crystal; space group; case; functional; remark; result
Cu2HgSSiTe3; #8; N replacing S, at the allowed chemical potentials that minimize its formation energy; r²SCAN+rVV10 with HSE06 band edges; -; "formation energy (charge 0, Fermi level at VBM) 3.14 eV; formation energy (charge -1, Fermi level at VBM) 3.16 eV"
Bi2(SeO3)3; P21/c; O vacancy, site 4e at 0.06 0.05 0.43, in the growth that favours it most; r²SCAN with HSE06 band edges; further charges may be stable; "formation energy (charge +2, Fermi level at VBM) -2.45 eV; formation energy (charge +1, Fermi level at VBM) -1.11 eV; formation energy (charge 0, Fermi level at VBM) 1.07 eV"
F3OV; #14; H interstitial, in equilibrium with the competing phases the host would decompose into; r²SCAN+rVV10 with HSE06 band edges; -; "formation energy (charge +1, Fermi level at VBM) -2.93 eV; formation energy (charge 0, Fermi level at VBM) 0.68 eV"
CdSe; #186; Se-on-Cd antisite defect, 2a site, fractional coordinates 0, 0, 0, growth limit where the defect forms most readily; r²SCAN+rVV10 with HSE06 band edges; further charges may be stable; "formation energy (charge +2, Fermi level at VBM) 0.85 eV; formation energy (charge +1, Fermi level at VBM) 1.01 eV; formation energy (charge 0, Fermi level at VBM) 1.50 eV; formation energy (charge -1, Fermi level at VBM) 3.07 eV; formation energy (charge -2, Fermi level at VBM) 4.57 eV"